pristine β-Ga2O3(010), surface O atom (bonded to 2 Ga, and to Si of the adsorbate; 0.1 Å above the adsorbate-free surface's top heavy atom) beside reacted SiCl4 (split into Cl2Si (on O) and 2 × Cl (on Ga)), surface coverage 0.73 nm⁻² | PBEsol ΔSCF on r2SCAN+rVV10 geometries (remark: its lab check passed, but had no case like this; the surface is metastable, as it has a lower form; other products may be lower) | O 1s core ionization energy (relative to the vacuum level of the surface with no adsorbate, calibrated using one experimental peak) 537.93 eV | O 1s binding energy shift relative to the substrate peak 1.50 eV
the reaction CH3CH2OH* → CH3CHOH* + H* on Mo(110) precovered with 3.6 PF3 per nm², 1.12 nm² cell | harmonic transition-state theory on r2SCAN+rVV10//rev-vdW-DF2 (remark: the same calculation in rev-vdW-DF2 missed its lab check on clean surfaces' barriers) | log10 kf(200 °C) in s⁻¹ 6.7 | log10 kf(300 °C) in s⁻¹ 7.7 | log10 kf(400 °C) in s⁻¹ 8.5 | log10 of the backward rate constant in site⁻¹ s⁻¹ at 300 °C and unit coverages 1.7
hydroxyl-covered monoclinic ZrO2(001) with 7.5 bridged OH groups per nm², band of the bend of OH bonded to two Zr (the 2nd highest in wavenumber of 4 such; one mode per cell) at the reacting site before the step O-H* + SiMe3(NMe2) → O-SiMe3* + HNMe2, 1.1 nm² supercell | rev-vdW-DF2 (remark: not checked against measurements) | IIR per cell (E ⊥ surface) 14 km/mol
bare, unpassivated amorphous InGaZnO4, C atom (in C2H6N; bonded to 3 H and N; C-N 1.45 Å; one of 2 alike) of the adsorbed product of the step Hf(NMe2)3* → Hf(NMe2)2* + NMe2* (earlier: Hf(NMe2)4 dissociates at its bond to NMe2), surface coverage 0.86 nm⁻² | HSE06 ΔSCF on r2SCAN+rVV10 geometries (remark: not checked against measurements; one small patch, and a learned potential made the glass; the product may have lower forms) | core-level C 1s binding-energy shift relative to C bonded to 3 H and N in gaseous Hf(NMe2)4, a mean over 8 such atoms 0.07 eV
trisilylamine adsorbed on hydroxylated wurtzite ZnO(0001), with 5.6 bridging OH per nm², coverage 0.92 per nm², reacted: split into Si3NH8 (on O and Zn) and H (on Zn), 2 Si-H bonds opened and 1 Si-H bond formed | HSE06-D3//r2SCAN+rVV10 (remark: not checked against measurements; the slab has an unscreened polarization field; other products may be lower) | energy change on reactive adsorption of the gas-phase molecule (negative if exothermic) -2.87 eV
clean GaN(10-10), C atom (bonded to 2 O, and to N of the surface) of intact adsorbed CO2, surface coverage 1.01 nm⁻² | r2SCAN ΔSCF on r2SCAN+rVV10 geometries (remark: not checked against measurements) | C 1s BE shift, initial-state part (reference: C bonded to 2 O in gas-phase CO2) -0.39 eV
reaction Ti(C2H5)CpCl2* → TiCpCl2* + C2H5* on Al-terminated Al3Ti(110) | harmonic transition-state theory on RPBE//rev-vdW-DF2 (remark: a bond is so stretched that an adsorbate may be little more than its pieces; no saddle was found on the path) | log10 kf(200 °C) in s⁻¹ 10.6 | log10 kf(300 °C) in s⁻¹ 11.3 | log10 kf(400 °C) in s⁻¹ 11.7
hydroxylated α-cristobalite SiO2(101) (single silanols, 4.9 OH/nm²), reaction O-Si(SiCl3)(OH)2* + H2O → O-Si(OH)3* + SiHCl3 (co-reactant's ligand exchange; following O-H* + Si2Cl6 → O-Si(SiCl3)Cl2* + HCl and then O-Si(SiCl3)Cl2* + H2O → O-Si(SiCl3)Cl(OH)* + HCl and then O-Si(SiCl3)Cl(OH)* + H2O → O-Si(SiCl3)(OH)2* + HCl; the grafted Si is bonded to one O of the surface; SiCl3 = trichlorosilyl), 1.63 nm² surface cell | transition-state theory on HSE06-D3(BJ)//r2SCAN+rVV10 (remark: r2SCAN+rVV10 missed its lab check on barriers; a higher saddle may lie on the way) | log10(kf/s⁻¹) at 300 °C starting from the adsorbed pre-reaction complex 1.5 | log10(kf/s⁻¹) at 400 °C starting from the adsorbed pre-reaction complex 2.9
monoclinic HfO2 (P21/c, #14), defect pair of a magnesium atom occupying a hafnium lattice site and a titanium atom occupying a hafnium lattice site, overall spin moment 0 μB when the defect charge is 0, 1 μB when it is -1, metastable arrangement when it is -1 | r²SCAN (remark: one charge is never the lowest (negative U); one vibration describes it poorly; such values missed their lab check) | energy of the effective phonon mode at charge 0, 1D configuration coordinate for the 0/-1 transition 72 meV | Huang–Rhys factor S for relaxation in charge state -1 from the geometry of charge state 0 90 | energy of the effective phonon mode at charge -1, 1D configuration coordinate for the 0/-1 transition 33 meV
(111) surface of iridium with 25% of its fcc hollows occupied by oxygen in a 2×2 superstructure, N atom (bonded to H, and to 3 Ir of the surface) of intact adsorbed NH, surface coverage 0.98 nm⁻² | PBEsol ΔSCF on r2SCAN+rVV10 geometries (remark: not checked against measurements) | XPS chemical shift of N 1s vs. N bonded to 3 H in NH3(g) (adsorbate-free surface work function added) -1.48 eV
gaseous Hf(N(CH3)2)4, 10 Pa in N2 carrier gas at 100 Pa | unimolecular rate theory on ωB97M-V//PBE0-D3(BJ) (remark: this method missed its lab check on main-group rates) | log10(k_tot/s⁻¹) for one-step unimolecular decomposition at 400 °C -0.3
gallium zinc oxide (amorphous, 2 Ga per 1 Zn), O atom (bonded to 1 Ga and 2 Zn at 1.84 to 1.93 Å), defect-free, melt-quenched sample 8 | HSE06 on r2SCAN geometries (remark: such values missed their lab check; a learned potential made the glass) | ¹⁷O quadrupole coupling constant (C_Q) 5.16 MHz
amorphous In-Ga oxide (In:Ga = 1:2), O atom (neighbours Ga at 1.86 Å (which has 4 O), Ga at 2.12 Å (5 O), In at 2.18 Å (6 O), In at 2.20 Å (6 O)), defect-free, quenched sample 1, 1 eV broadening, energy scale calibrated to ZnO's measured peak | r2SCAN with a full core hole (remark: not checked against measurements; a learned potential made the glass) | O K-edge XANES peak height (absolute cross section, peak 1 of 3) 1.44 Mb | maximum cross-section σ_max of O K-edge absorption peak 2 of 3 0.70 Mb | maximum cross-section of the 3rd of 3 peaks in the O K-edge absorption spectrum 0.51 Mb
step CH3OH* → CH3O* + H* on DMBD-precovered Ru(10-15) (1.2 DMBD/nm²), 1.69 nm² cell, dmbd: 2,3-dimethylbutadiene | harmonic transition-state theory on rev-vdW-DF2 (remark: this method missed its lab check on clean surfaces' barriers) | log10 kf(200 °C) in s⁻¹ 10.1 | log10 kf(300 °C) in s⁻¹ 10.5 | log10 kf(400 °C) in s⁻¹ 10.9 | log10 of the backward rate constant in site⁻¹ s⁻¹ at 300 °C and unit coverages 1.4
HCOOH adsorbed on fluorinated bixbyite In2O3(111) with 3.4 bridging F per nm², coverage 0.56 per nm², reacted: split into CHO2 (on In) and H (on O), 1 O-H bond opened | r2SCAN+rVV10 (remark: not checked against measurements; other products may be lower) | energy change on reactive adsorption of the gas-phase molecule (negative if exothermic) -1.96 eV
gallium zinc oxide (amorphous, 1 Ga per 2 Zn), Ga atom (bonded to 4 O; 3.48 Å from the defect) at interstitial H (charge +1; as a hydroxyl; nearest metals Ga at 2.5 Å, Zn at 2.6 Å, Zn at 2.7 Å, Ga at 2.8 Å and Zn at 3.0 Å) | HSE06 on r2SCAN geometries (remark: such values missed their lab check; a learned potential made the glass; includes a lasting rearrangement of the glass) | ⁷¹Ga QCC (C_Q) 12.7 MHz